Within HISS, O vacancy near the amorphous HfO$_2$/amorphous InGa$_3$Zn$_2$O$_8$ interface (z = 2.0 Å into amorphous HfO$_2$, with z = 0 at interface 1) (remark: one site in one model; shallow levels aren't counted; includes a wider rearrangement of the stack; a lower structure may be missing) is found to have a most stable charge state over the full E$_F$ range of the a-InGa$_3$Zn$_2$O$_8$ bandgap of 2 e.